compound, space group, theory, formation energy [eV atom⁻¹]
Pd4Ag3AuZn2, Amm2, GGA-PBEsol, -0.30